10 nm P-doped Si (4×10²⁰ cm⁻³) on B-doped Si (1×10¹⁸ cm⁻³) after annealing at 1250 °C for 0.002 s with 4 times the interstitial concentration by PBEsol => sheet resistance 375 Ω/sq, active dopant at the surface 33.6 10¹⁹ cm⁻³